{"compound": "HCOOH adsorbed on the Ni(111) surface", "method": "rev-vdW-DF2", "closest O(ads)–Ni(surf) contact [Å]": 2.00, "longest O-C bond length in the adsorbate [Å]": 1.31, "carbon–hydrogen bond length in the adsorbate [Å]": 1.10, "oxygen–hydrogen bond length in the adsorbate [Å]": 1.02}